Formula, Symmetry, Case, Theory, Remark, Result
MoW2NbS8, P3m1, "(0001)-plane biaxial strain: -3%, cell clamped out of plane", DFT-LDA, -, average DOS within approximately ±0.4 eV of the Fermi level 0.193 states/eV per atom
Ni, I4/mmm, -, r²SCAN, doubtful, average DOS within approximately ±0.4 eV of the Fermi level 1.919 states/eV per atom
Ti8CN3, C222, -, GGA-PBEsol, -, average DOS within approximately ±0.4 eV of the Fermi level 0.508 states/eV per atom
Pb2Si6C7Ge, P3m1, -, r2SCAN+rVV10, -, average DOS within approximately ±0.4 eV of the Fermi level 0.124 states/eV per atom
CsCl-type NiMn, -, biaxially strained by -1.2% in the (110) plane, GGA-PBE, not the ground state, average DOS within approximately ±0.4 eV of the Fermi level 0.872 states/eV per atom; maximum spin magnetic moment on a single atom 3.272 μ_B; ΔE vs. the undeformed cell 3.195 meV per atom; mean in-plane stress σ_∥ (positive = tensile) -3.478 GPa
ZnFe5O8, F-43m, -, GGA-PBEsol, doubtful, average DOS within approximately ±0.4 eV of the Fermi level 0.613 states/eV per atom
ordered TiSi0.5Ge1.5, C2, -, revPBE, -, average DOS within approximately ±0.4 eV of the Fermi level 0.363 states/eV per atom
CuInO, Cmme, -, revPBE+D3, -, average DOS within approximately ±0.4 eV of the Fermi level 0.173 states/eV per atom
Cd2Ti, P63/mmc, -, DFT-LDA, -, average DOS within approximately ±0.4 eV of the Fermi level 0.941 states/eV per atom; spin polarization ratio near the Fermi energy -11.62 %; maximum spin magnetic moment on a single atom 0.943 μ_B
ordered Ru2Si0.25Ge0.75, P-6m2, keeping the Co8SiGe3 lattice, GGA-PBE, "doubtful: the average over energy may be far from the value at the Fermi level itself, and can even change the other way", average DOS within approximately ±0.4 eV of the Fermi level 0.999 states/eV per atom
MoW2S9, Cmmm, at 1.5 GPa, GFN1-xTB (tight binding), -, average DOS within approximately ±0.4 eV of the Fermi level 0.304 states/eV per atom
Bi3Ni4Sb, P-6m2, -, GGA-PBE, -, average DOS within approximately ±0.4 eV of the Fermi level 0.600 states/eV per atom
MgCo6Ge6, P6/mmm, +2.4% uniaxial strain along [11-20], DFT-LDA, -, average DOS within approximately ±0.4 eV of the Fermi level 0.633 states/eV per atom
TiW3C2, P63/mmc, -, GGA-PBEsol, -, average DOS within approximately ±0.4 eV of the Fermi level 0.780 states/eV per atom
Sn6SiC5, Cm, at 6 GPa, r²SCAN, -, average DOS within approximately ±0.4 eV of the Fermi level 0.238 states/eV per atom
CuCo7Nb4, P2/m, "under uniaxial strain of +1.5% in the [001] direction, other dimensions fixed", GGA-PBE, -, average DOS within approximately ±0.4 eV of the Fermi level 1.554 states/eV per atom; ΔE vs. the undeformed cell 2.937 meV per atom; uniaxial tensile stress (negative in compression) 4.809 GPa
Sn3Ag5Au4, P3m1, keeping the Ni4Ag5Sn3 lattice, GGA-PBE, -, average DOS within approximately ±0.4 eV of the Fermi level 0.207 states/eV per atom
Ir2RuWO8, Cmmm, biaxially strained by -2% in the (100) plane, GGA-PBE, -, average DOS within approximately ±0.4 eV of the Fermi level 0.397 states/eV per atom; ΔE vs. the undeformed cell 17.95 meV per atom; mean in-plane stress σ_∥ (positive = tensile) -12.94 GPa
NiIn2O4, Fd-3m, -, GGA-PBEsol, -, average DOS within approximately ±0.4 eV of the Fermi level 0.448 states/eV per atom; spin polarization ratio near the Fermi energy -99.00 %; maximum spin magnetic moment on a single atom 1.557 μ_B
NiRu5Ge3Si3, Imm2, -, r²SCAN, -, average DOS within approximately ±0.4 eV of the Fermi level 0.401 states/eV per atom
Al8CoY2, P4/mmm, keeping the Y2CoGa8 lattice, DFT-LDA, -, average DOS within approximately ±0.4 eV of the Fermi level 0.335 states/eV per atom
NbTi2HfO8, Cmmm, keeping the HfTi2VO8 lattice, GGA-PBE, doubtful, average DOS within approximately ±0.4 eV of the Fermi level 0.349 states/eV per atom
MoTaSe4, P-3m1, biaxially strained by -0.75% in the (0001) plane, PBE+D3(BJ), -, average DOS within approximately ±0.4 eV of the Fermi level 0.357 states/eV per atom; ΔE vs. the undeformed cell 1.691 meV per atom; mean in-plane stress σ_∥ (positive = tensile) -1.634 GPa
Zr2HfN3, Cmcm, -, LAK, -, average DOS within approximately ±0.4 eV of the Fermi level 0.299 states/eV per atom
Pt8Ge3Si5, Pm, +1% biaxial strain in the (001) plane, PW91, -, average DOS within approximately ±0.4 eV of the Fermi level 0.271 states/eV per atom
V2Mo2Ge3Si5, Amm2, -, revTPSS, -, average DOS within approximately ±0.4 eV of the Fermi level 0.354 states/eV per atom
CrMo3N4, C2/m, at 15 GPa, GGA-PBEsol, -, average DOS within approximately ±0.4 eV of the Fermi level 0.521 states/eV per atom; maximum spin magnetic moment on a single atom 0.731 μ_B
ZrWMo4N6, P3m1, at 8 GPa, GGA-PBE, -, average DOS within approximately ±0.4 eV of the Fermi level 0.404 states/eV per atom
orthorhombic Al6Mn, -, -, MS2, -, average DOS within approximately ±0.4 eV of the Fermi level 0.285 states/eV per atom
WRe2SnTe8, Pm, at 4 GPa, rev-vdW-DF2, -, average DOS within approximately ±0.4 eV of the Fermi level 0.607 states/eV per atom
Fe2CuSr3O6, P4/mmm, under uniaxial strain of +2.25% in the [100] direction, GGA-PBE, -, average DOS within approximately ±0.4 eV of the Fermi level 0.382 states/eV per atom; spin polarization ratio near the Fermi energy -60.17 %; maximum spin magnetic moment on a single atom 3.038 μ_B; ΔE vs. the undeformed cell 3.685 meV per atom; uniaxial tensile stress (negative in compression) 3.752 GPa
Nb3ZrO8, Cm, -, GGA-PBEsol, -, average DOS within approximately ±0.4 eV of the Fermi level 0.408 states/eV per atom